First-principles data

DFT-r2SCAN run on ScHfPtPd in F-43m, cubic, neutral Hf vacancy (V_Hf), 32-site supercell finished: density of electronic states g(E) within roughly 0.4 eV on either side of the Fermi level = 0.596 states/eV per atom
DFT-r2SCAN run on Ni2Rh2Pd in Immm, orthorhombic finished: density of electronic states g(E) within roughly 0.4 eV on either side of the Fermi level = 1.253 states/eV per atom, spin polarization around the Fermi energy = -27.99 %, maximum site-projected spin moment = 0.964 μ_B, alloy formation enthalpy from the Immm parent compounds Rh4Pd and Ni4Pd = 8.323 meV per atom
DFT-PBEsol run on Ti4MoC4N in R-3m, rhombohedral, neutral N interstitial (N_i), 40-site supercell finished: density of electronic states g(E) within roughly 0.4 eV on either side of the Fermi level = 0.297 states/eV per atom
r2SCAN+SOC run on Sr3Mg4Au4 in Immm, orthorhombic, Ni-for-Au substitution (Ni_Au) (9-fold site), substitution level 1/12 finished: density of electronic states g(E) within roughly 0.4 eV on either side of the Fermi level = 0.461 states/eV per atom
DFT-PBEsol run on Hf2PdSb3 in P-4m2, tetragonal finished: density of electronic states g(E) within roughly 0.4 eV on either side of the Fermi level = 0.536 states/eV per atom
rVV10 run on 4Hc-tantalum diselenide in P63mc, hexagonal, W-for-Ta substitution (W_Ta) (site 1 of 2), substitution level 1/12 finished: density of electronic states g(E) within roughly 0.4 eV on either side of the Fermi level = 0.674 states/eV per atom
DFT-HSE06 run on Ti4WGe3 in C2/c, neutral Ge vacancy (next to 2 Ge and 8 Ti), 32-atom cell finished: density of electronic states g(E) within roughly 0.4 eV on either side of the Fermi level = 0.528 states/eV per atom
DFT-r2SCAN run on Fe2Pd8Sb in C2/m, monoclinic finished: density of electronic states g(E) within roughly 0.4 eV on either side of the Fermi level = 0.568 states/eV per atom, spin polarization around the Fermi energy = -43.41 %, maximum site-projected spin moment = 3.533 μ_B